Simulation summary

Formula; Space group; System; Method; Remark; Result
monoclinic HfO2; P21/c; Mn on Hf's site, net spin 4 μB at charge -1 and 5 μB at charge -2; HISS; such values missed their lab check; "E_em for electron capture at q = -1 (vertical, if radiative) 1.61 eV; vertical defect-to-conduction-band transition energy, initial charge -2 4.91 eV"
a-InGaO (In:Ga = 3:1); -; "Ga atom (bonded to 5 O; 2.57 Å from the defect) at interstitial H (charge +1; as a hydroxyl; nearest metals In at 2.4 Å, Ga at 2.6 Å, In at 2.7 Å, In at 2.9 Å and Ga at 3.2 Å)"; r²SCAN; "such values missed their lab check; a learned potential made the glass"; "C_Q(⁷¹Ga) -16.6 MHz; η (EFG) 0.26"
amorphous SiO2 after drying, with 1.4 free OH/nm² and exposed, strained Si centers; -; "C atom (bonded to 3 H and Si; C-Si 1.85 Å) of intact adsorbed SiMe3(NMe2), surface coverage 0.69 nm⁻²"; HSE06 ΔSCF on r2SCAN+rVV10 geometries; "its lab check passed, but had no case like this; one small patch, and a learned potential made the glass; the surface is metastable, as it has a lower form"; binding energy E_b of the carbon 1s level with respect to the vacuum level of the surface without adsorbates (calibrated to one measured line) 289.87 eV
amorphous mixed oxide of indium, gallium and zinc in the atomic proportions 2:1:3; -; "In atom (neighbours O at 2.11, 2.18, 2.23, 2.23, 2.27 and 2.27 Å; nearest metal In at 3.15 Å; 4.1 Å from the defect) at an O vacancy (charge +1; the missing O was bonded to 2 In, 1 Ga and 1 Zn; nearest metals Ga at 1.8 Å, In at 2.3 Å, In at 2.4 Å, Zn at 2.5 Å and Ga at 3.2 Å)"; HSE06 on r2SCAN geometries; "not checked against measurements; a learned potential made the glass; it may ionize in a larger cell; this method's Ga and In couplings were 30 to 70% too small in two measured radicals; the isotropic part lacks core polarization; this form is never the stable one in HSE06"; "isotropic hyperfine constant A_iso of ¹¹⁵In 179 MHz; ¹¹⁵In HFCC (smallest-magnitude principal component) 178 MHz; ¹¹⁵In hyperfine interaction along the principal axis of second-strongest coupling 179 MHz; ¹¹⁵In hyperfine interaction along the principal axis of strongest coupling 181 MHz"
B-doped InAs (F-43m, 6.25% of In sites substituted, 1.1×10²¹ cm⁻³); -; periodic impurity array (q = 0), undoped r2SCAN+rVV10 latt. params., w/o SOC; LAK on r2SCAN geometries; not checked against measurements; "CB group velocity divided by that of the pristine host, corrected for supercell folding and taken at the level one electron per impurity atom would reach 0.92; unfolded CB spectral weight at E_F assuming 1 e⁻ per dopant 77 %; proportion of conduction-band wavefunction weight on B sites at E_F assuming one electron per dopant 5.3 %; pre-doping CB weight on the replaced atom at E_F for 1 e⁻ per dopant 3.3 %"
the reaction SiH3SiH2SiH2* → SiH2SiH2* + SiH3* on Co/Si-terminated CoSi(100); -; -; rev-vdW-DF2; "not checked against measurements; an adsorbate has partly split"; surface reaction energy ΔE, each adsorbate in its own cell 0.04 eV
non-crystalline InGaZnO4; -; "Zn atom (bonded to 4 O; 3.48 Å from the defect) at an O vacancy holding one H (charge -1; as H on metal; the missing O was bonded to 1 In and 3 Zn; nearest metals Zn at 1.7 Å, Zn at 1.9 Å, Zn at 2.6 Å, In at 3.1 Å and Ga at 3.3 Å)"; HSE06 on r2SCAN geometries; "such values missed their lab check; a learned potential made the glass; metals trap two of the electrons, and in HSE06 such forms are almost never as stable as charge +1"; electric quadrupole interaction constant C_Q(⁶⁷Zn) 20.4 MHz
reactant complex of the gas-phase protolysis Rh(acac)3 + CH3OH → Rh(CH3O)(acac)2 + Hacac; -; "singlet; Hacac: acetylacetone (enol), acac: acetylacetonate"; ωB97X-D3(BJ); -; "entropy relative to the separated reactants at 298 K and 1 bar -141.4 J/(mol K); Hirshfeld charge of the first reactant fragment 0.08 e"
ScNi; Pm-3m; -; HSE06; "not checked against measurements; this method has a lower state, which isn't used"; ρ₀λ product (constant mean free path approximation) 7.19 ×10⁻¹⁶ Ω m²
gas-phase dissociative ionization e⁻ + AlMe2(SiMe3) → AlMe2⁺ + SiMe3 + 2 e⁻; -; -; B2GP-PLYP-D3(BJ)//ωB97X-D3(BJ); not checked against measurements; thermochemical threshold at 0 K 9.01 eV
lone sodium atom on a free-standing one-layer 1H-MoS2 membrane with a small pore of two neighbouring missing S columns; -; -; rev-vdW-DF2 on r2SCAN+rVV10 geometries; "the same calculation in r2SCAN+rVV10 missed its lab check; a lower state that displaces an atom of the sheet isn't counted"; "binding energy at the most stable site, relative to the free atom (positive = bound) 2.44 eV; relative energy of the deepest site (zero: adatom on pristine sheet) -1.26 eV"
interstitial O in amorphous Ga-Zn oxide (Ga:Zn = 1:1); -; at a site where it rests at charge 0 as a peroxide ion, with O bonded to Zn at 2.02 Å, Ga at 2.04 Å, Zn at 2.25 Å, and O bonded to Zn at 1.99 Å, Zn at 2.02 Å; HSE06 (relaxed in HSE06); "a learned potential made the glass; not checked against measurements, and a related check on crystals missed; one site in one model"; effective electron–electron correlation energy U -0.72 eV
isolated neutral Co–As atom pair; -; zero of energy at infinitely separated atoms, lowest electronic state obtained; scalar-relativistic r2SCAN; "not checked against measurements; r2SCAN's free Co atom has a configuration that isn't the lowest in CCSD(T)"; "interatomic potential at 0.9 Å 164.0 eV; interatomic potential at 1 Å 97.32 eV; interatomic potential at 1.1 Å 58.70 eV; interatomic potential at 1.2 Å 35.45 eV; interatomic potential at 1.3 Å 21.00 eV; interatomic potential at 1.4 Å 11.94 eV"
dissociative ionization of gas-phase GaH2F by electron impact to give GaH2⁺ + F + 2e⁻; -; -; PBE0-D3(BJ)//ωB97X-D3(BJ); not checked against measurements; thermochemical threshold at 0 K 12.56 eV
substrate-free film of 8 cation planes cut parallel to (100) from a halite-type MgO crystal (Fm-3m); -; 2×2 cell, with 1 × (3 O replaced by 2 N) on each face per 35 Å² cell; r2SCAN+rVV10; "not checked against measurements; the k-mesh can miss a band edge"; electron affinity from the bulk CBM, averaged over both surfaces 0.86 eV
clean InP(110); -; reaction HfCl4 → HfCl3* + Cl* (dissociative adsorption), periodic surface cell, 1.47 nm²; transition-state theory on r2SCAN+rVV10; this method missed its lab check on barriers; "lg(k/s⁻¹), adsorbed state → TS, at 100 °C 6.0; lg(k/s⁻¹), adsorbed state → TS, at 200 °C 7.4; lg(k/s⁻¹), adsorbed state → TS, at 300 °C 8.3; lg(k/s⁻¹), adsorbed state → TS, at 400 °C 9.0"
gas-phase ion-pair formation e⁻ + InMe(nBu) → InMe⁻ + nBu⁺ (rearranged) + e⁻; -; -; PBE0-D3(BJ)//ωB97X-D3(BJ); not checked against measurements; thermochemical threshold at 0 K 7.74 eV
amorphous mixed oxide of indium, gallium and zinc in the atomic proportions 5:1:3; -; "In atom (with a share of the trapped electrons; neighbours O at 2.17, 2.19 and 2.27 Å; nearest metal Zn at 2.76 Å; 1.35 Å from the defect) at an O vacancy (charge 0; the missing O was bonded to 2 In and 2 Zn; nearest metals In at 1.4 Å, Zn at 1.8 Å, Zn at 2.6 Å, In at 2.6 Å and Zn at 3.1 Å)"; LAK ΔSCF on r2SCAN geometries; "not checked against measurements; a learned potential made the glass"; indium 3d core-level binding energy minus its mean value in the film without defects 0.06 eV
clean Ru(0001) surface; -; N atom (bonded to 2 C, and to Ru of the surface) of intact adsorbed 1,2,4-triazole, surface coverage 0.99 nm⁻²; r2SCAN+rVV10; -; "shortest N–C bond 1.37 Å; maximum N–C bond length 1.38 Å; interatomic distance of the N-Ru bond (adsorbate to substrate) 2.14 Å; vertical position with respect to the top non-H surface atom prior to adsorption 2.2 Å"
gas-phase reaction Cu(thd)2 + H2 → CuH(thd) + Hthd; -; thd: 2,2,6,6-tetramethyl-3,5-heptanedionato; transition-state theory on ωB97M-V//PBE0-D3(BJ); "not checked against measurements; the saddle lies below the separated products; oxidative addition wasn't searched"; "log10 of the reaction frequency per molecule (s⁻¹) in 100 Pa of co-reactant at 200 °C -10.1; log10 of the reaction frequency per molecule (s⁻¹) in 100 Pa of co-reactant at 300 °C -7.6; log10 of the reaction frequency per molecule (s⁻¹) in 100 Pa of co-reactant at 400 °C -5.8"
wurtzite Al0.67Sc0.33N doped with 8.33% Y on the cation sites; -; (0001) epitaxial film, +2% biaxial strain, alloy modeled by one Al28Sc16Y4N48 SQS; r²SCAN; not checked against measurements; "static relative permittivity ε_r normal to c at constant strain 10.42; ε_∥(0) for E ∥ c at fixed strain 15.92"
the reaction (CH3)3CNH2* → CH3C(CH2)(CH3)NH2* + H* on Cu(111); -; -; optB88-vdW//rev-vdW-DF2; the same calculation in rev-vdW-DF2 missed its lab check; "transition-state energy relative to the adsorbed reactant 1.58 eV; transition-state energy relative to the gas-phase reactant 0.59 eV"
gas-phase dissociative ionization e⁻ + GaMe(nPr) → Ga(nPr)⁺ + CH3 + 2 e⁻; -; -; PBE0-D3(BJ)//ωB97X-D3(BJ); not checked against measurements; thermochemical threshold at 0 K 8.65 eV
Al; Fm-3m; free-standing 2.99 nm thick (100) film, 15 atomic layers; RPBE on rescaled r2SCAN geometries; -; DOS at E_F 0.404 states/(eV atom)
amorphous Ga2O3; -; "Ga atom (bonded to 6 O; 2.98 Å from the defect) at interstitial H (charge -1; as H on metal; nearest metals Ga at 1.5 Å, Ga at 2.9 Å, Ga at 2.9 Å, Ga at 3.0 Å and Ga at 3.3 Å)"; r²SCAN; "not checked against measurements; a learned potential made the glass; usually not the lowest form at this charge; without the cell's charged background, about 0.2 eV higher per unit of positive charge; with the core hole its sign may differ"; "ΔE_B(Ga 1s, initial state) with respect to the pristine-film Ga average -0.46 eV; initial-state Ga 1s core-level shift (CLS) from the same atom's binding energy in the pristine structure 0.06 eV"
Mo-doped SnO2 (P42/mnm, 6.25% of Sn sites substituted, 1.7×10²¹ cm⁻³); -; periodic charge-neutral doping, pristine r2SCAN lattice constants, SOC not included; HSE06 on r2SCAN geometries; not checked against measurements; "mean energy of the lowest minority-spin Mo d level in the conduction band (above the valence band edge) 5.08 eV; bottom of the lowest minority-spin Mo d level in the conduction band (above the valence band edge) 4.94 eV; top of the lowest minority-spin Mo d level in the conduction band (above the valence band edge) 5.18 eV; filling of the lowest minority-spin Mo d level in the conduction band 0.0 %; share on Mo of the lowest minority-spin Mo d level in the conduction band 76 %"
gaseous GaH(NMe2)2; -; name: bis(dimethylamido)hydridogallium; ωB97M-V//ωB97X-D3(BJ); the ion is at best metastable; "Ga 4p character of the added electron's orbital in the geometry-optimised anion 56 %; Ga 4s character of the added electron's orbital in the geometry-optimised anion 17 %; N 2p character of the added electron's orbital in the geometry-optimised anion 12 %; H 1s character of the added electron's orbital in the geometry-optimised anion 9 %; residual weight of the relaxed anion's extra-electron orbital after projecting out the occupied free-atom shells 4 %; √⟨r²⟩ of the excess-electron orbital at the anion's equilibrium structure 2.2 Å"
pristine α-Al2O3(0001); -; ordered monolayer of the thiol C12H23F3S (R-SH → RS* + H*, R = 12,12,12-trifluorododecyl, H* on a surface anion); optB88-vdW on rev-vdW-DF2 geometries; "this kind of calculation missed its lab check; at one density or more, includes a rearrangement of the surface; at one density or more, a surface atom has sunk, which raises the work function, and another form may be as low"; surface coverage that minimizes the energy per molecule (out of 2.56, 3.41 and 3.83) 3.41 molecules/nm²
wurtzite Al0.67Sc0.33N doped with 8.33% La on the cation sites; -; (0001) epitaxial film, 0% biaxial strain, alloy modeled by one Al28Sc16La4N48 SQS; r2SCAN+rVV10; -; "N effective coordination number 3.6; mean bond length of nitrogen atoms 1.971 Å"
dissociative electron ionisation of an isolated SiCl3Br molecule giving neutral SiCl2Br, Cl⁺ and 2 outgoing electrons; -; -; r2SCAN-D4//ωB97X-D3(BJ); not checked against measurements; thermochemical threshold at 0 K 17.50 eV
Cl⁻ formation from gaseous RhOCl by electron-induced ion-pair dissociation, leaving RhO⁺; -; -; PBE0-D3(BJ)//ωB97X-D3(BJ); not checked against measurements; thermochemical threshold at 0 K 8.49 eV
4H-silicon carbide; -; P interstitial (P_i), 4H, q = +1, n_def = 1×10²⁰ cm⁻³, without phonon-carrier scattering, isotropic average; HSE06 (partly with r2SCAN force constants) + T-matrix and Boltzmann transport; "the same calculation in r2SCAN missed its lab check on dopants that give free carriers; the defect's scattering is probably a little low; from a small supercell, whose images affect the defect strongly"; "phononic thermal conductivity k_ph at 200 K 259 W/m·K; phononic thermal conductivity k_ph at 400 K 122 W/m·K; phononic thermal conductivity k_ph at 600 K 85.6 W/m·K"